When CuCoInO4 (#91) is calculated with r2SCAN+U, the cell volume per atom is 11 Å^3/atom.